Within DFT-r2SCAN, Zr4Ni (space group I4/mmm) is found to have a volume of 20.4 Å³/atom.
Within DFT-r2SCAN, orthorhombic Zr2CoPt (space group Amm2, #38) is found to have a volume of 17.9 Å³/atom.
Within r²SCAN+rVV10, monoclinic La2SnTe4 (space group C2/m, #12) is found to have a volume of 38.6 Å³/atom.
monoclinic C14H13IN2O5 (space group Cc, #9) was studied in r²SCAN+rVV10, where its volume equals 10.1 Å³/atom.
2H-gallium antimonide was studied in r²SCAN+rVV10, where its volume equals 28.4 Å³/atom.
rhombohedral PuMgAsN (space group R-3m, #166) was studied in DFT-r2SCAN, where its volume equals 18.8 Å³/atom.
orthorhombic MnRu6Si5 (space group Cmmm, #65) was studied in DFT-r2SCAN, where its volume equals 12.5 Å³/atom.
Within DFT-r2SCAN, K3AsO3S (space group R3c) is found to have a volume of 21.5 Å³/atom.